Calculated properties

Within DFT-r2SCAN, PbCuAsO₄ (P1̄, no. 2) is found to have an effective mass of electrons of 0.77 m₀.

monoclinic Cu₂SiS₃ was studied in DFT-r2SCAN, where its effective mass of electrons equals 0.30 m₀.

Within DFT-r2SCAN, BaPoO₃ (R3c, no. 161) is found to have an effective mass of electrons of 0.76 m₀.

Within DFT-r2SCAN, TlSbS₂ (Pm, no. 6) is found to have an effective mass of electrons of 0.36 m₀.

Within DFT-r2SCAN, Cu2ZnGeSe4 (I-4) is found to have an effective mass of electrons of 0.09 m₀.

Tl₂SnCl₆ (Fm3̄m, no. 225) was studied in r2SCAN+rVV10, where its effective mass of electrons equals 0.45 m₀.

Within r2SCAN+rVV10, demicheleite-(I) (BiSI) is found to have an effective mass of electrons of 0.41 m₀.

WSi₂N₄ (P6₃/mmc, no. 194) was studied in DFT-r2SCAN, where its effective mass of electrons equals 0.51 m₀.

chalcopyrite ZnGeAs₂ was studied in r2SCAN+rVV10, where its effective mass of electrons equals 0.05 m₀.

Within DFT-r2SCAN, 1T-SnSe₂ is found to have an effective mass of electrons of 0.30 m₀. Experimentally, it has an electron mass of 2.9 m_e (trigonal, density-of-states).

Within DFT-r2SCAN, AgReO₄ (I4₁/a, no. 88) is found to have an effective mass of electrons of 1.26 m₀.

Within r2SCAN+rVV10, MnI₂ (P3̄m1, no. 164) is found to have an effective mass of electrons of 2.47 m₀.

SrHfSeS2 (Pnma) was studied in r2SCAN+rVV10, where its effective mass of electrons equals 0.50 m₀.

Na2TeO3 (P21/c) was studied in r2SCAN+rVV10, where its effective mass of electrons equals 0.77 m₀.

Ga6P5SCl (Pmn21) was studied in r2SCAN+D4, where its effective mass of electrons equals 0.73 m₀.

Within DFT-r2SCAN, Ca₂MnCdSb₂F₂ (P4̄m2, no. 115) is found to have an effective mass of electrons of 1.12 m₀.

PbHfO₃ (P4/mbm, no. 127) was studied in DFT-r2SCAN, where its effective mass of electrons equals 0.32 m₀.

K₂Hg₃Se₄ (Ibam, no. 72) was studied in r2SCAN+rVV10, where its effective mass of electrons equals 0.22 m₀.

InSeBr (R3m) was studied in r2SCAN+rVV10, where its effective mass of electrons equals 0.45 m₀.

Within DFT-r2SCAN, Mg₂In₂S₅ (P3̄m1, no. 164) is found to have an effective mass of electrons of 0.24 m₀.

CaAl₂As₂ (R3̄m, no. 166) was studied in r2SCAN+rVV10, where its effective mass of electrons equals 0.35 m₀.

Within DFT-r2SCAN, LaHfSbO₆ (P312, no. 149) is found to have an effective mass of electrons of 0.58 m₀.

Within DFT-r2SCAN, TlSbO3 (P-31c) is found to have an effective mass of electrons of 1.24 m₀.

CaLu₂Po₄ (Imma, no. 74) was studied in r2SCAN+rVV10, where its effective mass of electrons equals 0.34 m₀.